Q: What does GGA-PBEsol give for BeHg₂Te₃ (space group Cmc2₁, no. 36) (remark: doubtful)?
A: The average lattice thermal conductivity at 300 K is 1.403 W/m·K and the lattice thermal conductivity (κxx + κyy + κzz)/3 at 300 K with one isotope per element is 1.409 W/m·K.